Q: What does r²SCAN give for the (0001) face of CaCu2Al [P63/mmc]?
A: The electron work function is 2.3 eV.

Q: What does HSE give for GdLu3O6 [Ia-3]?
A: The calculated band gap E_g is 5.3 eV.

Q: What does r²SCAN give for Re5RuB12 [P-62m]?
A: The mass density is 11.87 g cm⁻³, the energy relative to the most stable decomposition products is -3 meV per atom, the E_coh per atom is 7.01 eV per atom and the electronic DOS g(E_F) is 0.15 per eV per atom.

Task: estimate the r²SCAN result for the (10-17) face of KGdS2 [R-3m].
Answer: surface energy σ 0.5 J/m²

Q: What does r²SCAN give for the (101) surface of TlAcO3 [P21/m]?
A: The surface energy σ is 0.6 J/m².

In experiments on TaSi2 (hexagonal, P6222), the formation enthalpy is -119.2 kJ/mol, or -0.4118 eV/atom.
Q: What does r²SCAN give for TaSi2 (tantalum disilicide) [I4/mmm]?
A: The ΔH_f is -0.4 eV per atom.

Task: estimate the strained cells' levels (r2SCAN, without spin-orbit coupling) result for CuAsTe [C2/c] (temperature: 600, bands: hse06, carriers: electrons, doping: 19).
Answer: electron deformation potential 2.2 eV

Task: estimate the r²SCAN result for NdCrS3 [Pnma] (remark: 4f moments left out).
Answer: magnetization M 0.0 Bohr magnetons per atom